Calculated properties

DFT-LDA run on monoclinic Pd2PtNiS8 in C2/m, monoclinic (remark: doubtful: it includes the strain energy of another functional's geometry) finished: alloy formation enthalpy from the R-3m parent compounds Pt3NiS8 and Pd3NiS8 = -0.21 meV atom⁻¹